| Crystal | Case | Functional | Remark | Result |
|---|---|---|---|---|
| Si(100)-(2×1), with one NH2 and one H on each dimer, and every NH2 on the same side of the row | Si atom (bonded to 4 Cl, and to N of the surface) of intact adsorbed SiCl4, coverage 0.85 per nm² | HSE06 ΔSCF on r²SCAN+rVV10 geometries | its lab check passed, but had no case like this; less sure, as electrons probably drifted into a level that the hole pulls down | binding energy Eb of the silicon 2p3/2 level with respect to the vacuum level of the surface without adsorbates (calibrated to one measured line) 107.67 eV; Si 2p3/2 core-level shift with respect to the substrate line 4.31 eV |
| bare β-Si3N4(0001) | surface Si atom (bonded to 3 N, and to N of the adsorbate; 0.2 Å below the adsorbate-free surface's top heavy atom; Si-N 1.73 to 1.76 Å, Si-adsorbate N 1.74 Å) beside intact adsorbed SiH2(NHtBu)2, coverage 0.67 per nm² | r²SCAN ΔSCF on r²SCAN+rVV10 geometries | its lab check passed, but had no case like this; the surface is metastable, as it has a lower form; partly dissociated, with a bond stretched by over 18%; at best metastable, as a reacted form is lower | binding energy Eb of the silicon 2p3/2 level with respect to the vacuum level of the surface without adsorbates (calibrated to one measured line) 107.34 eV; Si 2p3/2 core-level shift with respect to the substrate line 0.53 eV; initial-state contribution to the Si 2p3/2 core-level shift relative to the substrate peak 0.50 eV; final-state (screening) contribution to the Si 2p3/2 binding energy shift from the substrate line 0.03 eV |